Computed values

zinc blende GaAs (F-43m), substitutional Na impurity at the Ga site, defect charge of -2 by DFT-r2SCAN → Na-As bond length (4 nearest As atoms) 2.61 Å, Na–As stretching force constant for the 4 nearest As neighbors 4.4 eV/Å²